First-principles data

Task: estimate the r2SCAN on HSE06 geometries result for Na on a lattice site (Na_C) in C (Fd-3m, #227) (charge 0, spin 3/2, about Td symmetry, nucleus: C with 4 C at 1.48 to 1.55 Å, 1.48 Å from the atom with the most spin, mean of 12 alike).
Answer: net spin on the atom (in its Voronoi cell) -0.004 electrons